Computed values

Task: estimate the r²SCAN with HSE06 band edges result for a vacant O site (Va(O)) in orthorhombic strontium stannate in Pnma (4c position, (x, y, z) = (0.49, 0.25, 0.57)) (remark: further charges may be stable).
Answer: charge-state transition level (2+/1+) referenced to the VBM 2.51 eV, charge-state transition level (2+/1+) under the CBM 1.02 eV, charge-state transition level (1+/0) referenced to the VBM 2.71 eV and charge-state transition level (1+/0) under the CBM 0.82 eV

Task: estimate the r2SCAN meta-GGA result for As on Ga's site in zinc-blende GaAs in F-43m.
Answer: charge-state transition level (2+/1+) referenced to the VBM 0.20 eV and charge-state transition level (1+/0) referenced to the VBM 0.60 eV

Q: What does HSE06 hybrid DFT give for a Sm substitutional on Cd (Sm(Cd)) in rhombohedral CdAl4As4Se in R3m (remark: further charges may be stable; 4f levels left out)?
A: The charge-state transition level (1+/1-) referenced to the VBM is 2.11 eV and the charge-state transition level (1+/1-) under the CBM is 0.13 eV.

Q: What does HSE06 hybrid DFT give for a defect pair of a Ca substitutional on Ga and a Sn substitutional on Ga (Ca(Ga)–Sn(Ga)) in β-gallium oxide?
A: The charge-state transition level (1+/0) referenced to the VBM is 0.47 eV and the charge-state transition level (1+/0) under the CBM is 3.72 eV.